First-principles data

Within HSEsol, monoclinic Cu2PdCl4 in C2, #5 is found to have a ΔEf of -0.6 eV/atom. Within r²SCAN, PaSb2 in P4/nmm is found to have a ΔEf of -0.6 eV/atom. monoclinic CdAlGeN3 in Cc, #9 was studied in HSEsol, where its ΔEf equals -0.5 eV/atom. triclinic Cs2Co3O6 in P1, #1 was studied in r2SCAN+U, where its ΔEf equals -1.2 eV/atom. Within r2SCAN+rVV10, Ca2Eu2Sb2O in I4/mmm is found to have a ΔEf of -1.9 eV/atom. Within PBE, CsAuS in Cmcm is found to have a ΔEf of -0.8 eV/atom. orthorhombic GdMnC2 in Amm2, #38 was studied in r²SCAN, where its ΔEf equals -0.3 eV/atom. When HfO2 (phase not stated) is measured, the formation enthalpy is -1147.7 kJ/mol. Within HSE06, orthorhombic hafnium oxide in Pmn21, #31 is found to have a ΔEf of -3.6 eV/atom.